First-principles data

r²SCAN run on TbVO4 (I41/amd) (remark: 4f moments left out) finished: magnetic moment = 0.0 μB per atom